r²SCAN+rVV10 gives Rb₃InS₃ (C2/m) an electron band mass of 0.36 m_e.